{"formula": "amorphous InGaZnO₄ with a low mass density of 4.75 g cm⁻³", "case": "8 O atoms (those within 4 Å of the defect) at an O vacancy holding one H (charge -1; as H on metal; the missing O was bonded to 2 Ga and 1 Zn; nearest metals Zn at 1.7 Å, Ga at 1.7 Å, Ga at 2.9 Å, Ga at 3.5 Å and In at 3.8 Å)", "xc": "r2SCAN", "remark": "not checked against measurements; a learned potential made the glass; metals trap two of the electrons, and in HSE06 such forms are almost never as stable as charge +1; without the cell's charged background, about 0.2 eV higher per unit of positive charge", "site-averaged initial-state O 1s CLBE shift relative to the same sites without the defect [eV]": -0.05}